Calculated properties

compound, symmetry, system, method, remark, result, lab value
Hf3ZrC2N2, "I4/mmm, tetragonal", -, GGA-PBEsol, -, density of states within about 0.2 eV of the Fermi energy 0.223 states/eV per atom, -
InAlB2N4, P3m1, -, r2SCAN+rVV10, -, density of states within about 0.2 eV of the Fermi energy 0.268 states/eV per atom, -
TaSTe, "R3m, rhombohedral", -, vdW-DF-cx, -, density of states within about 0.2 eV of the Fermi energy 0.975 states/eV per atom; Fermi-surface average of vF 2.173 10⁵ m/s, -
NbNiAl2, I-4m2, -, LDA (VWN), -, density of states within about 0.2 eV of the Fermi energy 0.844 states/eV per atom; Fermi-surface average of vF 2.912 10⁵ m/s, -
Ga2AsSb, "R3m, rhombohedral", at the lattice parameters of Al2AsSb, GGA-PBEsol, doubtful, density of states within about 0.2 eV of the Fermi energy 0.030 states/eV per atom, -
MgIn3, "Pm-3m, cubic", -, vdW-DF-cx, -, density of states within about 0.2 eV of the Fermi energy 0.393 states/eV per atom; Fermi-surface average of vF 12.65 10⁵ m/s, -
Fe3Sn, "Fm-3m, cubic", -, r²SCAN, -, density of states within about 0.2 eV of the Fermi energy 0.931 states/eV per atom; Fermi-surface average of vF 3.047 10⁵ m/s; spin polarization near the Fermi level -65.53 %; maximum spin magnetic moment on a single atom 2.791 Bohr magnetons, "Fe3Sn (D0_19, P63/mmc): ordered moment 2.27 μB (for Fe, 77 K)"
CaIn2Si2, P4mm, "+3% biaxial strain in the (001) plane, other dimensions held", GGA-PBEsol, doubtful, density of states within about 0.2 eV of the Fermi energy 0.209 states/eV per atom, -
NaLaPb2O6, Amm2, -, vdW-DF-cx, doubtful, density of states within about 0.2 eV of the Fermi energy 0.071 states/eV per atom, -
CrW3C2N2, "Fmm2, orthorhombic", "+2.4% equibiaxial strain in (001), other strain components zero", GGA-PBEsol, -, density of states within about 0.2 eV of the Fermi energy 0.413 states/eV per atom; mean biaxial stress (tension positive) 21.94 GPa, -
θ-CuGa2, -, "biaxial ε∥ = -0.75%, (001) plane", vdW-DF-cx, -, density of states within about 0.2 eV of the Fermi energy 0.263 states/eV per atom; Fermi-surface average of vF 10.97 10⁵ m/s; total energy per atom referenced to zero strain 0.939 meV/atom; mean biaxial stress (tension positive) -1.436 GPa, -
zeta′-Au5Sn, -, "biaxial ε∥ = -1.5%, (0001) plane", GGA-PBE, -, density of states within about 0.2 eV of the Fermi energy 0.248 states/eV per atom, -
Nb6AlBi, "Pm-3, cubic", -, GGA-PBE, -, density of states within about 0.2 eV of the Fermi energy 1.279 states/eV per atom, -
Be, "P63/mmc, hexagonal", -, GGA-PBEsol, -, density of states within about 0.2 eV of the Fermi energy 0.067 states/eV per atom; arithmetic mean of the Voigt and Reuss shear moduli 156.8 GPa; E_Hill 330.8 GPa; elastic stiffness constant C11 308.8 GPa; elastic stiffness constant C12 32.37 GPa; elastic stiffness constant C13 13.21 GPa, "shear modulus 147 GPa, Young's modulus 290 GPa (hcp, 298 K), C11 299.4 GPa (hexagonal, single crystal, 75 K), C12 26.7 GPa (hcp, single crystal), C13 14 GPa (hcp, single crystal)"
Cu2SeTe, P-6m2, -0.8% uniaxial strain along [0001], r²SCAN, -, density of states within about 0.2 eV of the Fermi energy 0.572 states/eV per atom; Fermi-surface average of vF 6.387 10⁵ m/s; total energy per atom referenced to zero strain 0.107 meV/atom; uniaxial stress (tension positive) -0.353 GPa, -
GePb7, "P-43m, cubic", -, WC, -, density of states within about 0.2 eV of the Fermi energy 0.284 states/eV per atom, -
CuRhAl2, "P4/mmm, tetragonal", -, GGA-PBE, -, density of states within about 0.2 eV of the Fermi energy 0.367 states/eV per atom; Fermi-surface average of vF 6.861 10⁵ m/s, -
MoReS4, P-6m2, at 2 GPa, r2SCAN+rVV10, -, density of states within about 0.2 eV of the Fermi energy 0.503 states/eV per atom, -
Fe2CoPd, "Cmcm, orthorhombic", -, DFT-LDA, -, density of states within about 0.2 eV of the Fermi energy 0.738 states/eV per atom; spin polarization near the Fermi level -52.35 %; maximum spin magnetic moment on a single atom 2.641 Bohr magnetons, -
L11 PtAg, "R-3m, rhombohedral", -, GGA-PBE, -, density of states within about 0.2 eV of the Fermi energy 0.417 states/eV per atom; Fermi-surface average of vF 8.177 10⁵ m/s, -
CoAgAl2, "P4/mmm, tetragonal", -, GGA-PBEsol, -, density of states within about 0.2 eV of the Fermi energy 0.352 states/eV per atom; Fermi-surface average of vF 5.802 10⁵ m/s; spin polarization near the Fermi level 2.10 %; arithmetic mean of the Voigt and Reuss shear moduli 64.19 GPa; E_Hill 166.7 GPa; elastic stiffness constant C11 243.2 GPa, -
SiGe, "I-4m2, tetragonal", -, GGA-PBEsol, -, density of states within about 0.2 eV of the Fermi energy 0.362 states/eV per atom; Fermi-surface average of vF 13.16 10⁵ m/s, -
GaTaCGe, R3m, -, GGA-PBE, -, density of states within about 0.2 eV of the Fermi energy 0.387 states/eV per atom; Fermi-surface average of vF 6.792 10⁵ m/s, -
Mg3Cu2O5, "Immm, orthorhombic", -, r²SCAN, -, density of states within about 0.2 eV of the Fermi energy 0.505 states/eV per atom; spin polarization near the Fermi level -100 %; maximum spin magnetic moment on a single atom 0.652 Bohr magnetons, -
MoSSe, -, two-dimensional (2D) nanosheet, r²SCAN, doubtful, density of states within about 0.2 eV of the Fermi energy 0.433 states/eV per atom, -
TaNb4N5, C2/m, -, r²SCAN, -, density of states within about 0.2 eV of the Fermi energy 0.339 states/eV per atom, -
Mn2Co2N, "Cmmm, orthorhombic", -, PW91, -, density of states within about 0.2 eV of the Fermi energy 0.702 states/eV per atom; spin polarization near the Fermi level 29.85 %; maximum spin magnetic moment on a single atom 2.457 Bohr magnetons, -
CaY, Pm-3m, -, GGA-PBE, -, density of states within about 0.2 eV of the Fermi energy 1.693 states/eV per atom; Fermi-surface average of vF 2.285 10⁵ m/s, -
Sn, Cmmm, -, r²SCAN, doubtful, density of states within about 0.2 eV of the Fermi energy 0.563 states/eV per atom, -
Ti2HfCN2, P3m1, "+2% biaxial strain in the (0001) plane, other dimensions held", TPSS, -, density of states within about 0.2 eV of the Fermi energy 0.376 states/eV per atom, -
Ta4Si3Ge, "Pmmm, orthorhombic", -, r²SCAN, -, density of states within about 0.2 eV of the Fermi energy 0.408 states/eV per atom, -
Ti2SiGe, "Pmmm, orthorhombic", uniaxially strained by +0.8% along [100], DFT-LDA, -, density of states within about 0.2 eV of the Fermi energy 0.582 states/eV per atom, -